Calculated properties

| Crystal | Space group | Theory | Mean Ge NN distance [Å] |
|---|---|---|---|
| Ge4SSe2Te | Pm | rev-vdW-DF2 | 2.526 |